DFT results

formula; space group; functional; remark; mixing energy relative to AuRhS2 and AuAlS2 in the R-3m structure [meV/atom]
Au3AlRh2S6; C2/m; LDA; doubtful: it includes the strain energy of another functional's geometry; -32.27